Relaxed structures from a DFT study of these cases:
- Pt in place of one Ni atom 0.1 Å below the Ni/Si-terminated NiSi(010) surface; axes b < a < c
- Pt in place of one Ni atom 1.6 Å below the Ni/Si-terminated NiSi(010) surface; axes b < a < c
- Pt in place of one Ni atom 3.3 Å below the Ni/Si-terminated NiSi(010) surface; axes b < a < c
- Pt in place of one Ni atom 5.0 Å below the Ni/Si-terminated NiSi(010) surface; axes b < a < c

They can include metastable forms, forms that only their symmetry keeps from distorting, and reference structures, such as a clean host or a free molecule. Many lattices were held, and may come from another functional. Learned potentials proposed many of the starting structures, and made any amorphous part.

A slab (27 Ni, 1 Pt and 28 Si atoms), relaxed in rev-vdW-DF2 with the first 16 atoms held:
56
Lattice="7.6088 0 0 -0.6272 7.5829 0 0 0 23.6" pbc="T T F"
Ni 6.301 1.15 5.5
Ni 0.941 2.583 5.5
Si 3.208 2.787 5.5
Si 6.317 3.427 5.5
Ni 2.183 4.942 5.5
Ni 4.431 6.374 5.5
Si 6.699 6.578 5.5
Si 2.199 7.218 5.5
Si 4.782 0.365 7.181
Si 0.283 1.005 7.181
Ni 2.55 1.209 7.181
Ni 4.799 2.641 7.181
Si 0.664 4.156 7.181
Si 3.774 4.796 7.181
Ni 6.041 5 7.181
Ni 0.681 6.433 7.181
Si 3.193 2.79 8.835
Si 6.323 3.416 8.836
Si 6.687 6.583 8.837
Si 2.203 7.208 8.839
Ni 6.29 1.141 8.869
Ni 0.931 2.573 8.87
Ni 2.174 4.933 8.874
Ni 4.422 6.364 8.873
Si 4.756 0.369 10.52
Si 0.29 0.985 10.518
Ni 2.556 1.211 10.525
Ni 4.795 2.647 10.512
Si 0.643 4.158 10.524
Si 3.779 4.774 10.524
Ni 6.048 5.001 10.52
Ni 0.679 6.439 10.52
Ni 6.29 1.14 12.164
Ni 0.935 2.572 12.179
Si 3.205 2.787 12.212
Si 6.318 3.409 12.195
Ni 2.173 4.933 12.173
Ni 4.423 6.369 12.168
Si 6.689 6.592 12.205
Si 2.196 7.206 12.206
Ni 6.039 4.995 13.834
Si 4.784 0.371 13.863
Si 0.303 1.001 13.862
Ni 2.565 1.197 13.876
Ni 4.798 2.663 13.867
Si 0.65 4.161 13.857
Si 3.774 4.797 13.861
Ni 0.653 6.441 13.877
Ni 0.958 2.591 15.417
Ni 2.144 4.926 15.407
Ni 4.402 6.327 15.421
Si 3.204 2.872 15.523
Si 2.275 7.189 15.504
Pt 6.307 1.112 15.587
Si 6.438 3.534 15.613
Si 6.717 6.478 15.621

A slab (27 Ni, 1 Pt and 28 Si atoms), relaxed in rev-vdW-DF2 with the first 16 atoms held:
56
Lattice="7.6088 0 0 -0.6272 7.5829 0 0 0 23.6" pbc="T T F"
Ni 6.301 1.15 5.5
Ni 0.941 2.583 5.5
Si 3.208 2.787 5.5
Si 6.317 3.427 5.5
Ni 2.183 4.942 5.5
Ni 4.431 6.374 5.5
Si 6.699 6.578 5.5
Si 2.199 7.218 5.5
Si 4.782 0.365 7.181
Si 0.283 1.005 7.181
Ni 2.55 1.209 7.181
Ni 4.799 2.641 7.181
Si 0.664 4.156 7.181
Si 3.774 4.796 7.181
Ni 6.041 5 7.181
Ni 0.681 6.433 7.181
Si 3.198 2.792 8.835
Si 6.322 3.414 8.838
Si 6.687 6.583 8.838
Si 2.204 7.204 8.832
Ni 6.292 1.139 8.877
Ni 0.931 2.573 8.87
Ni 2.173 4.93 8.874
Ni 4.423 6.365 8.871
Si 4.759 0.366 10.528
Si 0.291 0.986 10.53
Ni 2.557 1.214 10.505
Ni 4.803 2.646 10.524
Si 0.638 4.152 10.528
Si 3.783 4.777 10.516
Ni 6.049 4.998 10.525
Ni 0.676 6.434 10.52
Ni 6.293 1.133 12.175
Ni 0.923 2.582 12.184
Si 3.206 2.816 12.19
Si 6.313 3.412 12.219
Ni 2.172 4.924 12.174
Ni 4.431 6.356 12.176
Si 6.699 6.573 12.218
Si 2.214 7.177 12.159
Si 4.897 0.304 13.924
Si 0.19 1.029 13.938
Ni 4.803 2.639 13.889
Si 0.651 4.168 13.894
Si 3.762 4.799 13.886
Ni 6.033 4.987 13.873
Ni 0.65 6.422 13.898
Pt 2.566 1.167 13.976
Ni 6.266 1.114 15.539
Ni 0.881 2.625 15.492
Ni 2.15 4.909 15.457
Ni 4.439 6.282 15.492
Si 3.224 2.936 15.643
Si 6.344 3.417 15.555
Si 6.685 6.615 15.575
Si 2.322 7.111 15.703

A slab (27 Ni, 1 Pt and 28 Si atoms), relaxed in rev-vdW-DF2 with the first 16 atoms held:
56
Lattice="7.6088 0 0 -0.6272 7.5829 0 0 0 23.6" pbc="T T F"
Ni 6.301 1.15 5.5
Ni 0.941 2.583 5.5
Si 3.208 2.787 5.5
Si 6.317 3.427 5.5
Ni 2.183 4.942 5.5
Ni 4.431 6.374 5.5
Si 6.699 6.578 5.5
Si 2.199 7.218 5.5
Si 4.782 0.365 7.181
Si 0.283 1.005 7.181
Ni 2.55 1.209 7.181
Ni 4.799 2.641 7.181
Si 0.664 4.156 7.181
Si 3.774 4.796 7.181
Ni 6.041 5 7.181
Ni 0.681 6.433 7.181
Si 3.194 2.789 8.841
Si 6.322 3.418 8.842
Si 6.686 6.577 8.834
Si 2.207 7.213 8.842
Ni 6.284 1.14 8.873
Ni 0.93 2.567 8.864
Ni 2.181 4.94 8.873
Ni 4.422 6.367 8.88
Si 4.771 0.365 10.548
Si 0.27 0.938 10.508
Ni 2.572 1.194 10.523
Ni 4.802 2.652 10.511
Si 0.627 4.21 10.467
Si 3.769 4.793 10.541
Ni 6.038 5.012 10.532
Ni 0.683 6.452 10.543
Ni 6.278 1.134 12.219
Pt 0.94 2.602 12.221
Si 3.306 2.789 12.246
Si 6.21 3.454 12.249
Ni 2.197 4.962 12.219
Ni 4.429 6.369 12.217
Si 6.699 6.564 12.251
Si 2.204 7.222 12.25
Si 4.801 0.366 13.935
Si 3.767 4.818 13.939
Ni 6.036 4.997 13.941
Ni 0.672 6.449 13.934
Si 0.28 0.963 13.989
Ni 2.574 1.187 13.951
Ni 4.787 2.651 13.969
Si 0.641 4.205 14.022
Ni 6.274 1.123 15.51
Ni 0.913 2.553 15.52
Ni 2.173 4.931 15.511
Ni 4.413 6.353 15.498
Si 3.162 2.865 15.589
Si 6.379 3.399 15.6
Si 6.665 6.628 15.616
Si 2.28 7.198 15.589

A slab (27 Ni, 1 Pt and 28 Si atoms), relaxed in rev-vdW-DF2 with the first 16 atoms held:
56
Lattice="7.6088 0 0 -0.6272 7.5829 0 0 0 23.6" pbc="T T F"
Ni 6.301 1.15 5.5
Ni 0.941 2.583 5.5
Si 3.208 2.787 5.5
Si 6.317 3.427 5.5
Ni 2.183 4.942 5.5
Ni 4.431 6.374 5.5
Si 6.699 6.578 5.5
Si 2.199 7.218 5.5
Si 4.782 0.365 7.181
Si 0.283 1.005 7.181
Ni 2.55 1.209 7.181
Ni 4.799 2.641 7.181
Si 0.664 4.156 7.181
Si 3.774 4.796 7.181
Ni 6.041 5 7.181
Ni 0.681 6.433 7.181
Si 3.207 2.835 8.821
Si 2.227 7.158 8.784
Ni 6.288 1.136 8.86
Ni 0.911 2.587 8.873
Si 6.309 3.422 8.859
Ni 2.17 4.919 8.896
Ni 4.434 6.353 8.88
Si 6.699 6.563 8.853
Si 4.876 0.328 10.569
Si 0.182 0.983 10.57
Pt 2.553 1.181 10.565
Ni 4.816 2.656 10.566
Si 0.638 4.146 10.568
Si 3.771 4.79 10.569
Ni 6.041 4.999 10.566
Ni 0.656 6.41 10.566
Ni 2.172 4.923 12.24
Ni 6.289 1.136 12.282
Ni 0.914 2.587 12.259
Si 3.208 2.835 12.312
Si 6.307 3.421 12.27
Ni 4.433 6.355 12.255
Si 6.699 6.561 12.278
Si 2.22 7.164 12.354
Ni 6.045 4.987 13.947
Si 4.777 0.365 13.962
Si 0.297 1.007 13.96
Ni 2.56 1.205 13.976
Ni 4.789 2.648 13.957
Si 0.662 4.156 13.955
Si 3.777 4.806 13.967
Ni 0.664 6.43 13.954
Ni 6.281 1.127 15.497
Ni 0.918 2.563 15.511
Ni 2.156 4.92 15.508
Ni 4.405 6.353 15.515
Si 3.175 2.862 15.61
Si 6.387 3.399 15.595
Si 6.659 6.645 15.598
Si 2.26 7.191 15.621
